DFT results

Task: estimate the WC result for SnAgI3 [P1, #1] (remark: doubtful).
Answer: calculated direct band gap 1.208 eV

Q: What does DFT (LDA) give for Ca4N2BrI [R-3m]?
A: The volume per atom is 20 Å^3/atom.